Calculated properties

- substitutional tungsten on an titanium site in a-Ti₃₈B₂₅N₃₇, averaged over the different sites: r2SCAN (remark: not checked against measurements; a learned potential made the glass; sites were chosen for an easy hop of the host's atom) Eb(solute–V_Ti), neighbouring pair, positive for attraction -0.14 eV